Simulation summary

Compound  Case  Method  Remark  Mo 3d5/2 core-level binding energy (CLBE, Fermi-level reference, aligned to one measured peak) [eV]  XPS chemical shift of Mo 3d5/2 from the substrate component [eV]
Mo(110), with half a layer of O in threefold hollows (2×1)  surface Mo atom (bonded to 2 O and 10 Mo, and to C of the adsorbate; 1.0 Å below the adsorbate-free surface's top heavy atom; one of 2 alike) beside intact adsorbed CoCp(CO)2, coverage 0.89 per nm²  RPBE ΔSCF on r2SCAN+rVV10 geometries  its lab check passed, but had no case like this  228.18  0.28